| formula | symmetry | functional | remark | energy of mixing ΔE_mix (reference states: VCr and VFe, both in space group Imma) [meV per atom] |
|---|---|---|---|---|
| V2CrFe | C2, no. 5 | PBEsol | doubtful: the cell and its end members may not have kept one structure | -18.92 |